Simulation summary

V2Mo2SSe7 [P3m1, No. 156] | rMS-RPBEl (remark: doubtful: it includes the strain energy of another functional's geometry) | heat of formation: -0.64 eV/atom
Zr3Ti5N4 [Imm2, No. 44] | r2SCAN meta-GGA | heat of formation: -1.39 eV/atom
SrMgF4 (strontium magnesium fluoride) [I4_1/a, No. 88] | HSE06 hybrid DFT | heat of formation: -3.84 eV/atom
Hf2ScN [P6_3/mmc, No. 194] | MS1 | heat of formation: -0.87 eV/atom
ZrTiPbO2 [Cmcm, No. 63] | BEEF-vdW (remark: doubtful) | heat of formation: -1.90 eV/atom
SnGeTe2 [Cm] | vdW-DF-cx | heat of formation: -0.23 eV/atom
LiIn2BiI6 [R3, No. 146] | TPSS (remark: doubtful: it includes the strain energy of another functional's geometry) | heat of formation: -0.70 eV/atom
Ti2Hf3CN4 [P-6m2, No. 187] | rev-vdW-DF2 | heat of formation: -1.30 eV/atom
Ba5Sb2P2 [Cc, No. 9] | r2SCAN meta-GGA | heat of formation: -1.26 eV/atom
GaPSSe3 [P1, No. 1] | r2SCAN-L | heat of formation: -0.37 eV/atom
ScIr2AgB2 [Cmmm, No. 65] | MS0 (remark: doubtful: it includes the strain energy of another functional's geometry) | heat of formation: -0.24 eV/atom
MgAg2SiSe4 [I-4, No. 82] | HSE06 hybrid DFT | heat of formation: -0.65 eV/atom
Pd7Sb [Fm-3m, No. 225] | MACE-MPA-0 (machine-learned potential) | heat of formation: -0.23 eV/atom
CaRhAl4Si2 [P4/mmm] | DFT (PBEsol) | heat of formation: -0.54 eV/atom
WCo8 [I4/mmm, No. 139] | GAM (remark: doubtful: it includes the strain energy of another functional's geometry) | heat of formation: 0.18 eV/atom
CaSnZnSb2 [Cmc21] | DFT (PBEsol) | heat of formation: -0.36 eV/atom
Ga4AlP5 [R3m, No. 160] | r2SCAN+rVV10 (remark: doubtful: it includes the strain energy of another functional's geometry) | heat of formation: -0.56 eV/atom
MgTiZn2 [Fm-3m, No. 225] | BEEF-vdW | heat of formation: -0.10 eV/atom
RuAsO4 [I41md] | vdW-DF-C09 (remark: doubtful: it includes the strain energy of another functional's geometry) | heat of formation: -1.16 eV/atom
Pb4HgS3Se2 [R3m, No. 160] | MACE-MPA-0 (machine-learned potential) | heat of formation: -0.44 eV/atom
CsPSO2 [Immm, No. 71] | HSE06 hybrid DFT | heat of formation: -1.69 eV/atom
PbGeS2 [Amm2] | rev-vdW-DF2 | heat of formation: -0.51 eV/atom
Ni2Ge (dinickel germanide) [P-62m, No. 189] | PET-OMat-S (machine-learned potential) | heat of formation: -0.30 eV/atom [measured: Ni2Ge (Pnma): formation enthalpy -26.3 kcal/mol (298 K)]
MoWN2 [P-6m2, No. 187] | DFT (PBEsol) | heat of formation: -0.12 eV/atom